crystal, symmetry, case, theory, theoretical band gap E_g [eV]
Rb2Cd2F4BrCl, #107, at 2 gigapascals, r²SCAN, 3.5
Mn2SnS4, #65, "+1.5% shear, axes [010] and [100]", PBEsol, 0.0